[r²SCAN] ScZr₅N₆ in C2/m, no. 12, O_N center (site 1 of 2), on 1 of 18 sublattice sites: lattice parameter a = 5.595 Å, cell parameter along the b axis = 9.702 Å, c-axis length = 5.600 Å, average bond length at the dopant site (6 nearest neighbors) = 2.359 Å, volume change per atom = 0.047 %